Simulation summary

WCoSi$_{4}$ (space group P4/mmm); DFT (PBE); density of states N(E) averaged over approximately E$_{F}$ ± 0.4 eV: 0.295 states/eV per atom
YTiGe (space group P4/nmm), neutral Ti vacancy, 24-atom cell; DFT (r2SCAN); density of states N(E) averaged over approximately E$_{F}$ ± 0.4 eV: 1.030 states/eV per atom
Nb4ZnAg2Al6Si3 (space group Pmm2); DFT (PBEsol); density of states N(E) averaged over approximately E$_{F}$ ± 0.4 eV: 0.343 states/eV per atom
CSi$_{3}$ (space group Pm), O$_{\mathrm{i}}$ (q = 0) defect, 24 atoms per supercell; GFN1-xTB (tight binding); density of states N(E) averaged over approximately E$_{F}$ ± 0.4 eV: 0.171 states/eV per atom
Zr$_{2}$CN (space group R-3m), O$_{\mathrm{N}}$ defect, substitution level 1/7; DFT (PBEsol); density of states N(E) averaged over approximately E$_{F}$ ± 0.4 eV: 0.254 states/eV per atom
BaGe$_{5}$ (space group Imma), As$_{\mathrm{Ge}}$ defect (site 1 of 3), 10% As doping; vdW-DF-cx; density of states N(E) averaged over approximately E$_{F}$ ± 0.4 eV: 0.323 states/eV per atom
Co$_{3}$PtGeSi$_{3}$ (space group R3); DFT (r2SCAN); density of states N(E) averaged over approximately E$_{F}$ ± 0.4 eV: 0.373 states/eV per atom
ZrRuNiSi$_{2}$ (space group I-4m2), V$_{\mathrm{Ru}}$ (q = 0) defect, 25 atoms per supercell; DFT (PBE); density of states N(E) averaged over approximately E$_{F}$ ± 0.4 eV: 0.493 states/eV per atom
lautite (CuAsS), S$_{\mathrm{Cu}}$ (q = 0) defect, 24 atoms per supercell; DFT (PBEsol); density of states N(E) averaged over approximately E$_{F}$ ± 0.4 eV: 0.258 states/eV per atom
TaMoS$_{4}$ (space group P-6m2), As$_{\mathrm{S}}$ defect (next to 3 Ta), 25% As doping; PBE+D3(BJ); density of states N(E) averaged over approximately E$_{F}$ ± 0.4 eV: 0.276 states/eV per atom
WTaS$_{3}$Se (space group P3m1), S$_{\mathrm{W}}$ (q = 0) defect, 24 atoms per supercell; PBE+D3(BJ); density of states N(E) averaged over approximately E$_{F}$ ± 0.4 eV: 0.513 states/eV per atom
FePt$_{2}$Ag (space group C2/m); WC; density of states N(E) averaged over approximately E$_{F}$ ± 0.4 eV: 0.787 states/eV per atom; electron spin polarization in an energy window around E$_{F}$: -57.14 %; largest local spin magnetic moment μ$_{spin}$: 3.322 Bohr magnetons
ThCo2 (space group P6/mmm); DFT-LDA; density of states N(E) averaged over approximately E$_{F}$ ± 0.4 eV: 1.388 states/eV per atom
TiMoN (space group P3m1), Ti$_{\mathrm{Mo}}$ (q = 0) defect, 27 atoms per supercell; DFT (PBE); density of states N(E) averaged over approximately E$_{F}$ ± 0.4 eV: 0.469 states/eV per atom
Ti$_{3}$IrSi$_{4}$ (space group Pm), Al$_{\mathrm{Si}}$ defect (site 1 of 4), substitution level 1/16; DFT (r2SCAN); density of states N(E) averaged over approximately E$_{F}$ ± 0.4 eV: 0.505 states/eV per atom
ZrWS$_{3}$Se (space group P3m1), Re$_{\mathrm{W}}$ defect, substitution level 1/4; GFN1-xTB (tight binding) (remark: doubtful: it relaxed to a cell whose proportions differ from the given one's by over 8%); density of states N(E) averaged over approximately E$_{F}$ ± 0.4 eV: 0.323 states/eV per atom
MgSc$_{7}$ (space group P-6m2), V$_{\mathrm{Sc}}$ (q = 0) defect (site 2 of 3), 24 atoms per supercell; DFT (r2SCAN); density of states N(E) averaged over approximately E$_{F}$ ± 0.4 eV: 1.632 states/eV per atom
Ti$_{2}$CN (space group R-3m); DFT (r2SCAN); density of states N(E) averaged over approximately E$_{F}$ ± 0.4 eV: 0.305 states/eV per atom
TaNb$_{3}$C$_{4}$ (space group Pm-3m), Nb$_{\mathrm{Ta}}$ (q = 0) defect, 32 atoms per supercell; DFT (PBEsol) (remark: doubtful: the k-mesh, or the interpolation on it, may be too coarse); density of states N(E) averaged over approximately E$_{F}$ ± 0.4 eV: 0.352 states/eV per atom
NaCl-type HfC, B$_{\mathrm{C}}$ defect, substitution level 1/16; DFT-LDA; density of states N(E) averaged over approximately E$_{F}$ ± 0.4 eV: 0.163 states/eV per atom
NbMo2Al (space group Ama2), Ti substituting for Nb, 25% Ti; DFT (r2SCAN); density of states N(E) averaged over approximately E$_{F}$ ± 0.4 eV: 0.673 states/eV per atom
gamma TiAl, V$_{\mathrm{Ti}}$ (q = 0) defect, 32 atoms per supercell; vdW-DF-cx; density of states N(E) averaged over approximately E$_{F}$ ± 0.4 eV: 0.905 states/eV per atom
ZrTiSi$_{4}$ (space group F222), V$_{\mathrm{Si}}$ (q = 0) defect (next to 9 Si, 2 Ti and 3 Zr), 36 atoms per supercell; DFT (PBEsol); density of states N(E) averaged over approximately E$_{F}$ ± 0.4 eV: 0.424 states/eV per atom
WVS4 (space group P-6m2); DFT (r2SCAN); density of states N(E) averaged over approximately E$_{F}$ ± 0.4 eV: 0.159 states/eV per atom; electron spin polarization in an energy window around E$_{F}$: -37.59 %; largest local spin magnetic moment μ$_{spin}$: 0.843 Bohr magnetons